compound & space group & system & functional & remark & result \\
\hline
monoclinic ZrO2 & P21/c & Si on Zr's site next to a vacancy of Zr & HSE06 hybrid DFT & the host may rearrange around Si_Zr–v_Zr(0); another spin is within 0.1 eV & total magnetisation (charge state 0) 0 μB \\
baddeleyite-type hafnia & - & $\mathrm{F_{i}}$-$\mathrm{Sn_{Hf}}$ associate & HSE06 hybrid DFT & Sn_Hf–F_i can rearrange into a lower defect & total magnetisation (charge state 0) 1 μB; total magnetisation (charge state -1) 0 μB; total magnetisation (charge state -3) 0 μB \\